DFT results

We ran r2SCAN with semicore states on a Zn atom (bonded to 5 O at 2.05 to 2.20 Å) in amorphous In-Ga-Zn oxide (In:Ga:Zn = 2:1:2) (defect-free, quenched sample 2) (remark: such values missed their lab check; a learned potential made the glass) and found that its quadrupole coupling C_Q of ⁶⁷Zn is -19.1 MHz.
When a Zn atom (bonded to 4 O at 2.01 to 2.15 Å) in amorphous Ga-Zn oxide (Ga:Zn = 5:1) (defect-free, quenched sample 1) is calculated with LAK on r2SCAN geometries (remark: such values missed their lab check; a learned potential made the glass; the sign means little, as η is near 1), the quadrupole coupling C_Q of ⁶⁷Zn is 15.7 MHz.
We ran LAK on r2SCAN geometries on a Zn atom (bonded to 5 O at 1.96 to 2.31 Å) in amorphous In-Ga-Zn oxide (In:Ga:Zn = 2:1:1) (defect-free, quenched sample 7) (remark: such values missed their lab check; a learned potential made the glass) and found that its quadrupole coupling C_Q of ⁶⁷Zn is -22.0 MHz.
We ran r²SCAN on a Zn atom (bonded to 4 O; 2.89 Å from the defect) at interstitial H (charge -1; as H on metal; nearest metals Ga at 1.6 Å, Zn at 2.6 Å, Zn at 2.9 Å, Zn at 3.0 Å and Zn at 3.0 Å) in amorphous In-Ga-Zn oxide (In:Ga:Zn = 1:1:4) (remark: such values missed their lab check; a learned potential made the glass; usually not the lowest form at this charge) and found that its quadrupole coupling C_Q of ⁶⁷Zn is 14.6 MHz and its field-gradient asymmetry η is 0.28.
We ran HSE06 on r2SCAN geometries on a Zn atom (bonded to 4 O; 3.82 Å from the defect) at an O vacancy (charge +2; the missing O was bonded to 3 In and 1 Zn; nearest metals Zn at 1.9 Å, In at 2.3 Å, In at 2.4 Å, In at 2.6 Å and In at 3.4 Å) in amorphous In-Ga-Zn oxide (In:Ga:Zn = 3:1:2) (remark: such values missed their lab check; a learned potential made the glass; includes a lasting rearrangement of the glass) and found that its quadrupole coupling C_Q of ⁶⁷Zn is 34.9 MHz.
We ran HSE06 on r2SCAN geometries on a Zn atom (bonded to 4 O; 3.13 Å from the defect) at an O vacancy (charge +2; the missing O was bonded to 4 Zn; nearest metals Zn at 1.7 Å, Zn at 2.1 Å, Zn at 2.9 Å, Zn at 2.9 Å and Zn at 3.0 Å) in amorphous In-Zn oxide (In:Zn = 1:5) (remark: such values missed their lab check; a learned potential made the glass) and found that its quadrupole coupling C_Q of ⁶⁷Zn is 20.4 MHz.
When a Zn atom (bonded to 3 O; to 4 O without the defect; 2.39 Å from the defect) at an O vacancy holding one H (charge -1; as H on metal; the missing O was bonded to 2 Ga and 1 Zn; nearest metals Ga at 1.8 Å, Ga at 1.9 Å, Zn at 2.4 Å, Zn at 3.1 Å and Zn at 3.3 Å) in underdense amorphous InGaZnO4 of density 5.24 g/cm³ is calculated with HSE06 on r2SCAN geometries (remark: such values missed their lab check; a learned potential made the glass; metals trap two of the electrons, and in HSE06 such forms are almost never as stable as charge +1), the quadrupole coupling C_Q of ⁶⁷Zn is 55.2 MHz.
We ran r²SCAN on a Zn atom (bonded to 4 O; 3.74 Å from the defect) at an O vacancy holding one H (charge -1; as H on metal; the missing O was bonded to 1 In and 3 Zn; nearest metals Zn at 1.5 Å, Zn at 1.8 Å, In at 2.0 Å, Zn at 2.5 Å and Zn at 3.1 Å) in amorphous ternary oxide containing indium and zinc in a mole ratio of 1 to 3 (remark: such values missed their lab check; a learned potential made the glass; it may ionize in a larger cell; metals trap two of the electrons, and in HSE06 such forms are almost never as stable as charge +1) and found that its quadrupole coupling C_Q of ⁶⁷Zn is -22.2 MHz and its field-gradient asymmetry η is 0.78.
We ran LAK on r2SCAN geometries on a Zn atom (bonded to 5 O; 2.35 Å from the defect) at interstitial H (charge -1; as a hydroxyl; nearest metals Zn at 2.4 Å, In at 2.5 Å, In at 2.6 Å, In at 2.9 Å and In at 3.1 Å) in In-Ga-Zn oxide (amorphous, 5:1:3 metal atomic ratio) (remark: such values missed their lab check; a learned potential made the glass; it may ionize in a larger cell; metals trap two of the electrons, and in HSE06 such forms are almost never as stable as charge +1; includes a lasting rearrangement of the glass) and found that its quadrupole coupling C_Q of ⁶⁷Zn is 16.2 MHz.
We ran r2SCAN with semicore states on a Zn atom (bonded to 5 O at 1.89 to 2.22 Å) in amorphous In-Ga-Zn oxide (In:Ga:Zn = 2:2:1) (defect-free, quenched sample 6) (remark: such values missed their lab check; a learned potential made the glass; the sign means little, as η is near 1) and found that its quadrupole coupling C_Q of ⁶⁷Zn is -31.5 MHz.
We ran r²SCAN on a Zn atom (bonded to 5 O; to 4 O without the defect; 3.21 Å from the defect) at interstitial H (charge -1; as a hydroxyl; nearest metals Ga at 2.3 Å, Ga at 2.5 Å, Ga at 2.6 Å, Zn at 3.1 Å and Zn at 3.1 Å) in amorphous ternary oxide containing gallium and zinc in a mole ratio of 1 to 2 (remark: such values missed their lab check; a learned potential made the glass; metals trap two of the electrons, and in HSE06 such forms are almost never as stable as charge +1; the sign means little, as η is near 1) and found that its quadrupole coupling C_Q of ⁶⁷Zn is -13.7 MHz and its field-gradient asymmetry η is 0.95.
We ran HSE06 on r2SCAN geometries on a Zn atom (bonded to 4 O; 3.14 Å from the defect) at an O vacancy holding two H (charge 0; as two H on metals; the missing O was bonded to 2 In and 1 Ga; nearest metals Ga at 1.8 Å, In at 2.1 Å, Zn at 3.0 Å, In at 3.2 Å and Zn at 3.4 Å) in In-Ga-Zn oxide (amorphous, 5:1:6 metal atomic ratio) (remark: such values missed their lab check; a learned potential made the glass; includes a lasting rearrangement of the glass) and found that its quadrupole coupling C_Q of ⁶⁷Zn is 18.9 MHz.
When a Zn atom (bonded to 5 O at 1.98 to 2.11 Å) in In-Ga-Zn oxide (amorphous, 3:1:1 metal atomic ratio) (pristine, quenched model 2) is calculated with r2SCAN with semicore states (remark: such values missed their lab check; a learned potential made the glass), the quadrupole coupling C_Q of ⁶⁷Zn is 17.6 MHz.
We ran r²SCAN on a Zn atom (bonded to 4 O; 3.23 Å from the defect) at an O vacancy holding one H (charge +1; as H on metal; the missing O was bonded to 1 In, 1 Ga and 1 Zn; nearest metals Ga at 1.8 Å, In at 2.1 Å, Zn at 2.4 Å, In at 3.2 Å and Zn at 3.3 Å) in In-Ga-Zn oxide (amorphous, 4:2:3 metal atomic ratio) (remark: such values missed their lab check; a learned potential made the glass) and found that its quadrupole coupling C_Q of ⁶⁷Zn is -21.5 MHz and its field-gradient asymmetry η is 0.72.
We ran LAK on r2SCAN geometries on a Zn atom (bonded to 4 O; 3.47 Å from the defect) at interstitial H (charge -1; as H on metal; nearest metals Ga at 1.6 Å, Ga at 2.5 Å, Zn at 2.8 Å, Zn at 2.9 Å and Zn at 3.4 Å) in In-Ga-Zn oxide (amorphous, 1:3:2 metal atomic ratio) (remark: such values missed their lab check; a learned potential made the glass; usually not the lowest form at this charge; includes a lasting rearrangement of the glass) and found that its quadrupole coupling C_Q of ⁶⁷Zn is -19.1 MHz.
We ran LAK on r2SCAN geometries on a Zn atom (bonded to 4 O; 3.79 Å from the defect) at an O vacancy (charge 0; the missing O was bonded to 1 Ga and 2 Zn; nearest metals Ga at 1.6 Å, Zn at 1.6 Å, Zn at 1.7 Å, Zn at 3.2 Å and Ga at 3.3 Å) in amorphous ternary oxide containing gallium and zinc in a mole ratio of 1 to 5 (remark: such values missed their lab check; a learned potential made the glass) and found that its quadrupole coupling C_Q of ⁶⁷Zn is -6.2 MHz.